HfTiNbN3(11-20) slab (P3m1), 4.6 Å film by DFT-PBEsol → E_surf 2.85 J m-2